Relaxed structures from a DFT study of these cases:
- bis(ethylbenzene)molybdenum adsorbed on amorphous Si2N2O with 1.7 NH2, 3.4 OH and 3.4 NH per nm²
- the reaction O-H* + Mo(PhEt)2 → O-Mo(PhEt)(PhEt·H)* (Mo(PhEt)2 = bis(ethylbenzene)molybdenum) on amorphous Si2N2O with 1.7 NH2, 3.4 OH and 3.4 NH per nm²
- the reaction N-H* + Mo(PhEt)2 → N-Mo(PhEt)(PhEt·H)* (Mo(PhEt)2 = bis(ethylbenzene)molybdenum) on amorphous Si2N2O with 1.7 NH2, 3.4 OH and 3.4 NH per nm²
- the reaction Mo(PhEt)2 → Mo(PhEt)* + PhEt (Mo(PhEt)2 = bis(ethylbenzene)molybdenum) on amorphous Si2N2O with 1.7 NH2, 3.4 OH and 3.4 NH per nm²

They can include metastable forms and reference structures, such as a clean host or a free molecule. Learned potentials proposed many of the starting structures, and made any amorphous part.

A slab (H24N38O18Si35), relaxed in r2SCAN+rVV10 with the first 43 atoms held:
115
Lattice="10.922 0 0 0.0679 10.7905 0 0 0 35" pbc="T T F"
H 0.708 9.594 6
H 10.115 7.177 6.79
N 0.896 10.101 6.853
H 7.608 5.787 6.981
H 4.85 7.588 7.139
H 3.106 3.447 7.18
H 0.412 4.178 7.15
H 6.426 8.573 7.28
H 3.903 5.499 7.486
H 7.761 3.693 7.649
O 9.733 1.228 7.785
H 4.053 0.94 7.923
N 7.094 8.241 7.956
Si 10.594 10.637 7.956
N 2.712 3.195 8.079
Si 4.576 6.609 8.206
Si 7.427 6.565 8.23
Si 10.137 7.73 8.165
N 9.49 9.339 8.226
N 7.232 0.273 8.261
Si 1.631 9.395 8.302
H 3.095 9.39 8.338
N 7.762 3.068 8.436
Si 1.142 3.917 8.402
H 6.286 0.528 8.525
Si 8.35 1.5 8.583
N 0.922 7.84 8.628
Si 3.59 1.934 8.909
Si 7.85 9.495 8.861
N 6.018 6.035 9.082
N 8.939 6.819 9.06
N 0.775 10.541 9.269
N 3.588 7.161 9.469
O 0.424 2.97 9.571
N 1.164 5.246 9.554
Si 1.85 6.815 9.665
O 4.874 2.335 9.835
O 2.588 1.441 10.069
Si 8.107 3.356 10.133
N 8.503 1.684 10.304
N 9.365 4.446 10.44
Si 9.002 6.091 10.548
Si 0.161 4.258 10.594
Si 1.458 0.439 10.609
N 7.653 9.66 10.61
Si 6.164 5.467 10.729
N 6.687 3.829 10.953
Si 3.831 7.171 11.188
Si 7.767 0.538 11.257
Si 5.567 2.568 11.288
O 10.335 6.609 11.292
N 2.101 7.254 11.347
O 2.449 10.032 11.268
N 7.524 6.309 11.391
O 4.796 5.888 11.497
N 0.434 1.04 11.889
N 6.268 1.113 11.973
O 4.387 8.367 12.143
Si 1.804 8.778 12.067
N 0.134 9.108 12.077
O 4.592 3.364 12.291
N 0.419 4.021 12.322
Si 7.958 9.207 12.316
N 8.797 10.727 12.538
Si 10.423 7.639 12.556
Si 10.465 10.613 12.684
Si 0.832 2.422 12.867
Si 8.008 6.411 13.035
N 8.824 7.916 12.975
N 2.45 2.236 13.332
Si 5.913 0.172 13.443
N 6.624 9.329 13.402
Si 3.686 3.373 13.602
Si 10.742 5.073 13.719
N 0.362 6.742 13.708
N 2.306 8.676 13.718
Si 3.979 8.973 13.657
N 4.301 10.681 13.741
N 8.982 5.155 13.764
O 3.199 4.822 14.112
O 10.9 2.149 14.26
N 6.867 6.454 14.29
O 10.714 10.472 14.315
Si 3.245 1.127 14.408
O 6.588 0.961 14.724
Si 6.44 8.096 14.692
O 6.818 3.681 14.797
Si 1.375 7.67 14.781
N 4.384 2.411 14.87
Si 7.683 5.054 14.982
N 4.773 8.217 14.954
N 0.626 4.563 15.145
Si 0.334 0.882 15.227
Si 6.038 2.365 15.36
H 4.246 7.474 15.408
N 2.018 0.667 15.511
Si 2.258 5.01 15.465
H 10.786 9.088 15.527
H 0.342 3.691 15.56
N 2.357 6.679 15.783
O 0.517 8.486 15.908
O 7.389 8.466 15.979
H 7.417 9.402 16.199
H 2.278 10.709 16.168
H 3.38 3.395 16.458
N 8.039 5.242 16.624
H 9.553 1.049 16.651
O 10.513 0.999 16.662
O 2.825 4.146 16.718
H 2.207 6.911 16.759
H 8.425 6.13 16.916
N 6.369 2.315 17.033
H 8.454 4.478 17.138
H 6.324 3.192 17.534
H 5.982 1.575 17.6

A slab (C8H34MoN38O18Si35, net moment 2 μB), relaxed in r2SCAN+rVV10 with the first 43 atoms held:
134
Lattice="10.922 0 0 0.0679 10.7905 0 0 0 35" pbc="T T F"
H 0.708 9.594 6
H 10.115 7.177 6.79
N 0.896 10.101 6.853
H 7.608 5.787 6.981
H 4.85 7.588 7.139
H 3.106 3.447 7.18
H 0.412 4.178 7.15
H 6.426 8.573 7.28
H 3.903 5.499 7.486
H 7.761 3.693 7.649
O 9.733 1.228 7.785
H 4.053 0.94 7.923
N 7.094 8.241 7.956
Si 10.594 10.637 7.956
N 2.712 3.195 8.079
Si 4.576 6.609 8.206
Si 7.427 6.565 8.23
Si 10.137 7.73 8.165
N 9.49 9.339 8.226
N 7.232 0.273 8.261
Si 1.631 9.395 8.302
H 3.095 9.39 8.338
N 7.762 3.068 8.436
Si 1.142 3.917 8.402
H 6.286 0.528 8.525
Si 8.35 1.5 8.583
N 0.922 7.84 8.628
Si 3.59 1.934 8.909
Si 7.85 9.495 8.861
N 6.018 6.035 9.082
N 8.939 6.819 9.06
N 0.775 10.541 9.269
N 3.588 7.161 9.469
O 0.424 2.97 9.571
N 1.164 5.246 9.554
Si 1.85 6.815 9.665
O 4.874 2.335 9.835
O 2.588 1.441 10.069
Si 8.107 3.356 10.133
N 8.503 1.684 10.304
N 9.365 4.446 10.44
Si 9.002 6.091 10.548
Si 0.161 4.258 10.594
Si 1.459 0.439 10.609
N 7.648 9.662 10.609
Si 6.163 5.466 10.727
N 6.686 3.829 10.955
Si 3.831 7.168 11.187
Si 7.761 0.542 11.258
Si 5.558 2.574 11.296
O 10.337 6.61 11.289
N 2.1 7.254 11.347
O 2.452 10.033 11.268
N 7.523 6.316 11.382
O 4.796 5.887 11.495
N 0.437 1.038 11.895
N 6.264 1.115 11.982
O 4.386 8.359 12.145
Si 1.809 8.781 12.068
N 0.138 9.112 12.079
O 4.58 3.381 12.292
N 0.424 4.016 12.323
Si 7.957 9.207 12.31
N 8.793 10.727 12.535
Si 10.428 7.642 12.551
Si 10.46 10.614 12.685
Si 0.843 2.418 12.873
Si 8.017 6.42 13.017
N 8.829 7.921 12.971
N 2.459 2.236 13.337
Si 5.919 0.155 13.448
N 6.625 9.31 13.4
Si 3.687 3.381 13.619
Si 10.749 5.077 13.709
N 8.991 5.164 13.734
N 0.361 6.745 13.705
N 2.309 8.674 13.72
Si 3.985 8.957 13.663
N 4.308 10.662 13.74
O 3.185 4.816 14.151
O 10.924 2.139 14.279
N 6.855 6.421 14.258
O 10.693 10.47 14.32
Si 3.263 1.119 14.397
O 6.935 3.562 14.633
O 6.603 0.925 14.737
Si 6.441 8.067 14.687
N 4.413 2.391 14.837
Si 1.371 7.672 14.778
Si 7.655 4.998 14.89
N 4.778 8.194 14.959
Si 0.354 0.856 15.225
N 0.595 4.567 15.157
Si 6.045 2.364 15.288
H 4.266 7.443 15.421
N 2.039 0.615 15.487
H 0.359 3.642 15.478
Si 2.23 5.008 15.498
H 10.76 9.078 15.52
N 2.336 6.685 15.791
O 0.509 8.496 15.901
O 7.424 8.42 15.952
H 2.294 10.571 16.035
H 7.579 9.359 16.098
O 10.466 0.959 16.633
N 8.107 5.092 16.562
O 2.666 4.105 16.765
H 8.895 4.495 16.808
H 8.369 6.043 16.818
H 2.143 6.914 16.76
N 6.327 2.451 17.016
H 3.613 4.164 17.028
H 7.209 2.02 17.288
H 0.078 1.076 17.421
H 5.599 1.998 17.559
Mo 6.224 4.644 17.85
H 3.784 6.311 18.245
H 5.948 7.577 18.334
H 8.352 7.412 18.48
C 4.644 5.875 18.735
H 9.704 5.241 18.839
C 5.864 6.613 18.822
H 3.608 4.03 19.308
C 4.545 4.569 19.32
C 7.032 6.02 19.398
C 8.309 6.824 19.405
H 10.465 6.694 19.487
C 9.601 6.035 19.582
C 5.712 4.001 19.916
C 6.945 4.718 19.989
H 8.242 7.568 20.209
H 5.673 2.983 20.288
H 7.808 4.263 20.455
H 9.654 5.566 20.566

A slab (C8H34MoN38O18Si35), relaxed in r2SCAN+rVV10 with the first 43 atoms held:
134
Lattice="10.922 0 0 0.0679 10.7905 0 0 0 35" pbc="T T F"
H 0.708 9.594 6
H 10.115 7.177 6.79
N 0.896 10.101 6.853
H 7.608 5.787 6.981
H 4.85 7.588 7.139
H 3.106 3.447 7.18
H 0.412 4.178 7.15
H 6.426 8.573 7.28
H 3.903 5.499 7.486
H 7.761 3.693 7.649
O 9.733 1.228 7.785
H 4.053 0.94 7.923
N 7.094 8.241 7.956
Si 10.594 10.637 7.956
N 2.712 3.195 8.079
Si 4.576 6.609 8.206
Si 7.427 6.565 8.23
Si 10.137 7.73 8.165
N 9.49 9.339 8.226
N 7.232 0.273 8.261
Si 1.631 9.395 8.302
H 3.095 9.39 8.338
N 7.762 3.068 8.436
Si 1.142 3.917 8.402
H 6.286 0.528 8.525
Si 8.35 1.5 8.583
N 0.922 7.84 8.628
Si 3.59 1.934 8.909
Si 7.85 9.495 8.861
N 6.018 6.035 9.082
N 8.939 6.819 9.06
N 0.775 10.541 9.269
N 3.588 7.161 9.469
O 0.424 2.97 9.571
N 1.164 5.246 9.554
Si 1.85 6.815 9.665
O 4.874 2.335 9.835
O 2.588 1.441 10.069
Si 8.107 3.356 10.133
N 8.503 1.684 10.304
N 9.365 4.446 10.44
Si 9.002 6.091 10.548
Si 0.161 4.258 10.594
Si 1.459 0.439 10.609
N 7.647 9.662 10.608
Si 6.163 5.466 10.728
N 6.686 3.829 10.955
Si 3.831 7.169 11.187
Si 7.761 0.542 11.257
Si 5.557 2.574 11.295
O 10.337 6.608 11.29
N 2.101 7.254 11.347
O 2.453 10.033 11.268
N 7.523 6.313 11.386
O 4.796 5.886 11.496
N 0.434 1.038 11.892
N 6.265 1.117 11.98
O 4.389 8.359 12.145
Si 1.811 8.781 12.069
N 0.139 9.11 12.076
O 4.579 3.379 12.291
N 0.424 4.016 12.323
Si 7.957 9.209 12.311
N 8.794 10.727 12.532
Si 10.429 7.641 12.551
Si 10.461 10.612 12.683
Si 0.838 2.415 12.872
Si 8.016 6.422 13.022
N 8.83 7.921 12.97
N 2.454 2.234 13.333
Si 5.919 0.162 13.448
N 6.627 9.318 13.401
Si 3.682 3.377 13.615
Si 10.758 5.075 13.71
N 8.996 5.159 13.74
N 0.363 6.744 13.704
N 2.313 8.672 13.72
Si 3.989 8.958 13.664
N 4.31 10.665 13.742
O 3.196 4.816 14.153
O 10.917 2.136 14.276
N 6.871 6.433 14.28
O 10.694 10.466 14.315
Si 3.256 1.118 14.397
O 6.608 0.946 14.73
O 6.864 3.624 14.694
Si 6.451 8.083 14.696
N 4.4 2.388 14.836
Si 1.375 7.671 14.778
Si 7.682 5.014 14.906
N 4.786 8.2 14.961
Si 0.346 0.854 15.225
N 0.607 4.562 15.153
Si 6.025 2.363 15.302
H 4.271 7.46 15.436
N 2.032 0.616 15.486
H 0.361 3.645 15.489
Si 2.24 5.006 15.502
H 10.754 9.068 15.524
N 2.34 6.684 15.791
O 0.511 8.492 15.9
O 7.439 8.448 15.95
H 7.563 9.386 16.122
H 2.291 10.586 16.053
O 10.45 0.954 16.626
N 8.087 5.081 16.591
O 2.676 4.094 16.759
H 8.829 4.426 16.843
H 2.143 6.915 16.759
H 8.407 6.005 16.876
N 6.262 2.471 17.031
H 3.597 4.179 17.097
H 7.161 2.092 17.327
H 0.046 1.058 17.426
H 5.553 1.993 17.576
Mo 6.274 4.629 17.967
H 3.741 6.256 17.989
H 5.831 7.611 18.064
H 8.215 7.589 18.42
C 4.574 5.908 18.587
C 5.762 6.689 18.632
H 9.57 5.465 18.994
H 3.536 4.119 19.299
C 4.462 4.681 19.307
C 6.887 6.233 19.371
C 8.142 7.068 19.383
H 10.301 6.978 19.538
C 9.44 6.319 19.664
C 5.586 4.215 20.03
C 6.781 4.994 20.072
H 8.031 7.863 20.132
H 5.546 3.264 20.549
H 7.651 4.587 20.575
H 9.47 5.934 20.684

A slab (C16H44MoN38O18Si35), relaxed in r2SCAN+rVV10 with the first 43 atoms held:
152
Lattice="10.922 0 0 0.0679 10.7905 0 0 0 35" pbc="T T F"
H 0.708 9.594 6
H 10.115 7.177 6.79
N 0.896 10.101 6.853
H 7.608 5.787 6.981
H 4.85 7.588 7.139
H 3.106 3.447 7.18
H 0.412 4.178 7.15
H 6.426 8.573 7.28
H 3.903 5.499 7.486
H 7.761 3.693 7.649
O 9.733 1.228 7.785
H 4.053 0.94 7.923
N 7.094 8.241 7.956
Si 10.594 10.637 7.956
N 2.712 3.195 8.079
Si 4.576 6.609 8.206
Si 7.427 6.565 8.23
Si 10.137 7.73 8.165
N 9.49 9.339 8.226
N 7.232 0.273 8.261
Si 1.631 9.395 8.302
H 3.095 9.39 8.338
N 7.762 3.068 8.437
Si 1.142 3.917 8.402
H 6.286 0.528 8.525
Si 8.35 1.5 8.583
N 0.922 7.84 8.628
Si 3.59 1.934 8.909
Si 7.85 9.495 8.861
N 6.018 6.035 9.082
N 8.939 6.819 9.06
N 0.775 10.541 9.269
N 3.588 7.161 9.469
O 0.424 2.97 9.571
N 1.164 5.246 9.554
Si 1.85 6.815 9.665
O 4.874 2.335 9.835
O 2.588 1.441 10.069
Si 8.107 3.356 10.133
N 8.503 1.684 10.305
N 9.365 4.446 10.44
Si 9.002 6.091 10.548
Si 0.161 4.258 10.594
Si 1.457 0.444 10.606
N 7.649 9.65 10.611
Si 6.162 5.465 10.729
N 6.686 3.828 10.955
Si 7.759 0.532 11.247
Si 3.834 7.181 11.186
Si 5.558 2.571 11.294
O 10.337 6.609 11.287
N 2.103 7.258 11.347
O 2.449 10.036 11.261
N 7.525 6.302 11.393
O 4.799 5.9 11.5
N 0.442 1.047 11.895
N 6.258 1.102 11.948
O 4.392 8.383 12.13
Si 1.801 8.785 12.058
N 0.128 9.111 12.066
O 4.596 3.387 12.301
N 0.431 4.023 12.326
Si 7.955 9.202 12.325
Si 10.415 7.643 12.546
N 8.795 10.723 12.527
Si 10.462 10.618 12.672
Si 0.855 2.424 12.876
Si 8.001 6.391 13.039
N 8.817 7.902 12.98
N 2.47 2.257 13.346
Si 5.944 0.188 13.445
N 6.636 9.328 13.431
Si 3.707 3.399 13.635
Si 3.99 8.992 13.644
Si 10.78 5.08 13.718
N 0.359 6.755 13.698
N 2.308 8.703 13.707
N 9 5.141 13.773
N 4.331 10.693 13.757
O 3.23 4.833 14.191
O 10.933 2.152 14.284
N 6.861 6.416 14.294
O 10.719 10.475 14.299
Si 3.277 1.148 14.415
O 6.692 1.046 14.63
Si 6.437 8.078 14.712
N 4.422 2.41 14.847
Si 1.367 7.698 14.758
N 4.764 8.209 14.937
Si 7.76 5.067 15.029
O 6.819 3.734 15.146
Si 0.361 0.86 15.223
N 0.649 4.586 15.167
Si 6.023 2.312 15.415
H 0.416 3.646 15.448
H 4.196 7.487 15.376
N 2.043 0.648 15.505
H 10.748 9.098 15.497
Si 2.293 5.041 15.558
N 2.339 6.739 15.777
O 0.479 8.499 15.883
O 7.307 8.458 16.047
H 2.301 10.632 16.091
H 7.838 7.721 16.382
N 8.457 5.472 16.537
H 9.468 5.549 16.542
H 9.583 0.839 16.646
H 4.981 5.931 16.577
O 10.541 0.93 16.665
H 2.105 6.948 16.743
O 2.842 4.296 16.843
N 6.156 1.861 17.07
H 6.306 0.867 17.193
H 8.116 5.068 17.395
H 0.529 3.509 17.462
H 5.408 2.171 17.676
H 6.2 4.067 17.667
C 4.979 5.867 17.66
H 3.699 7.602 17.909
H 2.198 1.834 18.001
C 5.604 4.75 18.252
C 4.167 6.756 18.388
C 0.71 3.404 18.529
C 1.955 2.595 18.737
Mo 3.355 4.671 18.837
H 0.402 5.609 18.798
H 10.742 2.898 18.942
C 0.972 4.749 19.135
H 4.079 1.11 19.395
H 8.277 4.126 19.441
C 5.525 4.575 19.664
H 6.35 2.61 19.781
C 4.046 6.556 19.798
C 2.687 2.638 19.905
H 2.045 0 20.328
C 3.601 1.512 20.293
C 6.385 3.548 20.339
C 7.839 4.018 20.435
C 1.64 4.833 20.356
C 4.829 5.55 20.416
H 3.473 7.253 20.395
C 2.516 3.785 20.755
H 7.91 4.982 20.942
C 2.818 0.394 20.989
H 4.394 1.873 20.95
H 8.446 3.295 20.983
H 1.595 5.732 20.96
H 5.997 3.352 21.343
H 3.549 10.366 21.272
H 4.74 5.403 21.487
H 3.037 3.83 21.702
H 2.329 0.763 21.892

A slab (H24N38O18Si35), relaxed in r2SCAN+rVV10 with the first 43 atoms held:
115
Lattice="10.922 0 0 0.0679 10.7905 0 0 0 35" pbc="T T F"
H 0.708 9.594 6
H 10.115 7.177 6.79
N 0.896 10.101 6.853
H 7.608 5.787 6.981
H 4.85 7.588 7.139
H 3.106 3.447 7.18
H 0.412 4.178 7.15
H 6.426 8.573 7.28
H 3.903 5.499 7.486
H 7.761 3.693 7.649
O 9.733 1.228 7.785
H 4.053 0.94 7.923
N 7.094 8.241 7.956
Si 10.594 10.637 7.956
N 2.712 3.195 8.079
Si 4.576 6.609 8.206
Si 7.427 6.565 8.23
Si 10.137 7.73 8.165
N 9.49 9.339 8.226
N 7.232 0.273 8.261
Si 1.631 9.395 8.302
H 3.095 9.39 8.338
N 7.762 3.068 8.436
Si 1.142 3.917 8.402
H 6.286 0.528 8.525
Si 8.35 1.5 8.583
N 0.922 7.84 8.628
Si 3.59 1.934 8.909
Si 7.85 9.495 8.861
N 6.018 6.035 9.082
N 8.939 6.819 9.06
N 0.775 10.541 9.269
N 3.588 7.161 9.469
O 0.424 2.97 9.571
N 1.164 5.246 9.554
Si 1.85 6.815 9.665
O 4.874 2.335 9.835
O 2.588 1.441 10.069
Si 8.107 3.356 10.133
N 8.503 1.684 10.304
N 9.365 4.446 10.44
Si 9.002 6.091 10.548
Si 0.161 4.258 10.594
Si 1.458 0.44 10.608
N 7.651 9.656 10.613
Si 6.162 5.466 10.729
N 6.686 3.828 10.954
Si 3.834 7.177 11.188
Si 7.765 0.536 11.253
Si 5.567 2.565 11.289
O 10.337 6.606 11.289
N 2.103 7.257 11.347
O 2.451 10.036 11.27
N 7.522 6.309 11.388
O 4.796 5.891 11.498
N 0.431 1.041 11.885
N 6.265 1.107 11.965
O 4.39 8.375 12.141
Si 1.806 8.781 12.067
N 0.135 9.108 12.072
O 4.599 3.361 12.301
N 0.421 4.018 12.322
Si 7.957 9.213 12.327
Si 10.424 7.64 12.55
N 8.798 10.73 12.534
Si 10.465 10.613 12.678
Si 0.832 2.416 12.867
Si 7.999 6.416 13.03
N 8.825 7.915 12.972
N 2.451 2.229 13.327
N 6.638 9.342 13.434
Si 5.927 0.188 13.457
Si 3.678 3.375 13.602
Si 10.746 5.072 13.707
N 0.363 6.741 13.701
N 2.309 8.681 13.719
Si 3.986 8.979 13.66
N 8.982 5.154 13.752
N 4.313 10.688 13.76
O 3.175 4.822 14.102
O 10.904 2.146 14.264
N 6.873 6.456 14.293
O 10.72 10.468 14.306
Si 3.243 1.13 14.417
O 6.611 1.036 14.687
Si 6.446 8.104 14.718
Si 1.373 7.673 14.774
N 4.36 2.428 14.888
O 6.732 3.763 14.921
N 4.773 8.21 14.949
Si 7.715 5.06 14.983
Si 0.329 0.874 15.229
N 0.605 4.573 15.153
Si 6.008 2.375 15.391
H 4.245 7.465 15.397
N 2.014 0.675 15.519
H 0.329 3.686 15.543
Si 2.245 5.013 15.463
H 10.781 9.093 15.511
N 2.348 6.68 15.782
O 0.493 8.473 15.896
O 7.339 8.527 16.023
H 2.281 10.741 16.2
H 3.336 3.373 16.431
H 7.735 7.786 16.495
N 8.293 5.263 16.569
H 9.546 0.868 16.655
O 10.503 0.965 16.66
O 2.82 4.146 16.711
H 9.254 5.562 16.676
H 2.205 6.918 16.757
N 6.301 2.197 17.063
H 8.068 4.556 17.255
H 6.234 1.267 17.451
H 5.922 2.87 17.712

A slab (C8H34MoN38O18Si35), relaxed in r2SCAN+rVV10 with the first 43 atoms held:
134
Lattice="10.922 0 0 0.0679 10.7905 0 0 0 35" pbc="T T F"
H 0.708 9.594 6
H 10.115 7.177 6.79
N 0.896 10.101 6.853
H 7.608 5.787 6.981
H 4.85 7.588 7.139
H 3.106 3.447 7.18
H 0.412 4.178 7.15
H 6.426 8.573 7.28
H 3.903 5.499 7.486
H 7.761 3.693 7.649
O 9.733 1.228 7.785
H 4.053 0.94 7.923
N 7.094 8.241 7.956
Si 10.594 10.637 7.956
N 2.712 3.195 8.079
Si 4.576 6.609 8.206
Si 7.427 6.565 8.23
Si 10.137 7.73 8.165
N 9.49 9.339 8.226
N 7.232 0.273 8.261
Si 1.631 9.395 8.302
H 3.095 9.39 8.338
N 7.762 3.068 8.436
Si 1.142 3.917 8.402
H 6.286 0.528 8.525
Si 8.35 1.5 8.583
N 0.922 7.84 8.628
Si 3.59 1.934 8.909
Si 7.85 9.495 8.861
N 6.018 6.035 9.082
N 8.939 6.819 9.06
N 0.775 10.541 9.269
N 3.588 7.161 9.469
O 0.424 2.97 9.571
N 1.164 5.246 9.554
Si 1.85 6.815 9.665
O 4.874 2.335 9.835
O 2.588 1.441 10.069
Si 8.107 3.356 10.133
N 8.503 1.684 10.304
N 9.365 4.446 10.44
Si 9.002 6.091 10.548
Si 0.161 4.258 10.594
Si 1.46 0.438 10.61
N 7.666 9.633 10.603
Si 6.163 5.464 10.73
N 6.688 3.826 10.952
Si 7.768 0.517 11.226
Si 3.833 7.175 11.197
Si 5.576 2.554 11.276
O 10.334 6.606 11.292
N 2.104 7.255 11.349
O 2.451 10.027 11.268
N 7.523 6.3 11.407
O 4.793 5.884 11.497
N 0.441 1.038 11.893
N 6.24 1.058 11.864
Si 1.8 8.778 12.07
N 0.13 9.101 12.073
O 4.39 8.35 12.187
O 4.639 3.339 12.328
N 0.401 4.013 12.331
Si 7.971 9.202 12.314
N 8.801 10.723 12.515
Si 10.42 7.633 12.557
Si 10.466 10.612 12.678
Si 0.835 2.415 12.884
N 8.821 7.905 12.989
Si 7.983 6.408 13.061
N 2.46 2.238 13.333
Si 5.932 0.205 13.383
N 6.641 9.354 13.406
Si 3.686 3.38 13.607
Si 10.731 5.065 13.727
N 0.362 6.73 13.701
N 2.299 8.692 13.726
Si 3.967 9.022 13.674
N 4.324 10.723 13.738
N 8.953 5.156 13.817
O 3.179 4.829 14.093
O 10.914 2.131 14.282
N 6.854 6.494 14.335
O 10.721 10.459 14.305
Si 3.252 1.147 14.441
O 6.709 1.184 14.437
Si 6.442 8.163 14.706
Si 1.365 7.671 14.781
N 4.364 2.45 14.911
N 4.773 8.338 15.031
Si 7.709 5.108 15.089
Si 0.346 0.851 15.241
O 6.779 3.76 15.212
N 0.611 4.567 15.157
Si 6.006 2.308 15.371
H 4.26 7.558 15.447
N 2.026 0.681 15.528
Si 2.251 5.016 15.461
H 10.769 9.089 15.476
H 0.332 3.692 15.572
N 2.354 6.682 15.767
O 0.45 8.453 15.884
O 7.275 8.682 16.04
H 2.305 0.063 16.289
H 3.351 3.389 16.439
N 8.315 5.476 16.631
H 7.582 7.978 16.632
H 9.623 0.526 16.694
O 10.506 0.903 16.669
O 2.824 4.157 16.711
H 9.26 5.827 16.707
H 2.277 6.929 16.748
N 6.039 1.518 16.901
Mo 5.254 9.721 17.185
H 6.942 1.235 17.263
H 8.069 4.917 17.432
H 2.457 8.743 17.561
H 5.5 1.892 17.67
H 4.274 6.955 17.804
C 3.404 8.959 18.048
C 4.413 7.96 18.194
H 2.756 0.232 18.488
C 3.612 10.276 18.56
H 6.468 7.588 18.817
C 5.664 8.321 18.776
C 4.842 10.613 19.197
H 4.368 1.927 19.261
C 5.873 9.638 19.295
C 4.944 1.177 19.823
H 5.998 1.48 19.795
H 6.821 9.902 19.756
H 3.407 0.915 21.327
C 4.46 1.196 21.275
H 4.574 2.187 21.72
H 5.025 0.481 21.874

A slab (C8H34MoN38O18Si35), relaxed in r2SCAN+rVV10 with the first 43 atoms held:
134
Lattice="10.922 0 0 0.0679 10.7905 0 0 0 35" pbc="T T F"
H 0.708 9.594 6
H 10.115 7.177 6.79
N 0.896 10.101 6.853
H 7.608 5.787 6.981
H 4.85 7.588 7.139
H 3.106 3.447 7.18
H 0.412 4.178 7.15
H 6.426 8.573 7.28
H 3.903 5.499 7.486
H 7.761 3.693 7.649
O 9.733 1.228 7.785
H 4.053 0.94 7.923
N 7.094 8.241 7.956
Si 10.594 10.637 7.956
N 2.712 3.195 8.079
Si 4.576 6.609 8.206
Si 7.427 6.565 8.23
Si 10.137 7.73 8.165
N 9.49 9.339 8.226
N 7.232 0.273 8.261
Si 1.631 9.395 8.302
H 3.095 9.39 8.338
N 7.762 3.068 8.436
Si 1.142 3.917 8.402
H 6.286 0.528 8.525
Si 8.35 1.5 8.583
N 0.922 7.84 8.628
Si 3.59 1.934 8.909
Si 7.85 9.495 8.861
N 6.018 6.035 9.082
N 8.939 6.819 9.06
N 0.775 10.541 9.269
N 3.588 7.161 9.469
O 0.424 2.97 9.571
N 1.164 5.246 9.554
Si 1.85 6.815 9.665
O 4.874 2.335 9.835
O 2.588 1.441 10.069
Si 8.107 3.356 10.133
N 8.503 1.684 10.304
N 9.365 4.446 10.44
Si 9.002 6.091 10.548
Si 0.161 4.258 10.594
Si 1.457 0.442 10.609
N 7.65 9.661 10.609
Si 6.162 5.467 10.729
N 6.686 3.829 10.955
Si 3.83 7.178 11.192
Si 7.76 0.542 11.257
Si 5.562 2.568 11.292
O 10.337 6.61 11.284
N 2.101 7.262 11.346
O 2.454 10.038 11.271
N 7.523 6.312 11.389
O 4.8 5.899 11.502
N 0.43 1.042 11.883
N 6.259 1.109 11.976
Si 1.798 8.787 12.064
N 0.129 9.113 12.064
O 4.378 8.364 12.172
O 4.584 3.363 12.291
N 0.427 4.014 12.319
Si 7.966 9.213 12.311
Si 10.429 7.641 12.545
N 8.794 10.732 12.535
Si 10.464 10.619 12.682
Si 0.836 2.411 12.875
Si 8.017 6.417 13.026
N 8.83 7.921 12.97
N 2.453 2.211 13.339
N 6.632 9.336 13.405
Si 5.926 0.187 13.468
Si 3.676 3.363 13.603
Si 10.756 5.068 13.703
N 8.991 5.159 13.745
N 0.368 6.737 13.688
N 2.283 8.697 13.722
Si 3.95 8.991 13.673
N 4.32 10.677 13.816
O 3.172 4.812 14.097
O 10.892 2.144 14.261
N 6.895 6.468 14.298
O 10.719 10.47 14.307
Si 3.239 1.133 14.467
O 6.605 1.013 14.715
Si 6.437 8.096 14.651
O 6.729 3.756 14.795
Si 1.352 7.677 14.78
N 4.369 2.428 14.888
Si 7.719 5.033 14.965
N 4.754 8.179 14.964
N 0.611 4.568 15.146
Si 0.317 0.878 15.243
H 4.233 7.35 15.268
Si 6.023 2.395 15.376
N 1.994 0.685 15.542
Si 2.247 5.015 15.463
H 10.766 9.109 15.494
H 0.316 3.701 15.564
N 2.347 6.683 15.748
O 0.441 8.457 15.885
O 7.228 8.66 16
H 2.246 0.002 16.254
H 3.336 3.389 16.483
N 8.245 5.158 16.567
H 7.593 8.012 16.615
H 9.515 0.906 16.668
O 10.475 0.97 16.662
O 2.828 4.178 16.725
H 2.343 6.972 16.719
H 9.157 5.551 16.752
Mo 5.206 9.436 16.931
N 6.39 2.313 17.03
H 8.047 4.392 17.197
H 6.209 1.394 17.439
H 6.008 3.023 17.642
H 2.273 9.172 17.742
H 3.738 7.108 18.035
C 3.305 9.262 18.07
H 3.217 0.651 18.187
C 4.116 8.102 18.25
C 3.874 10.54 18.329
C 5.465 8.219 18.705
H 6.081 7.326 18.786
C 5.211 10.647 18.82
H 8.067 8.858 18.954
C 6.029 9.498 18.982
H 5.541 0.826 19.095
H 7.853 10.594 19.112
C 7.453 9.627 19.439
C 7.596 9.496 20.956
H 7.22 8.529 21.296
H 8.639 9.586 21.266
H 7.019 10.271 21.464
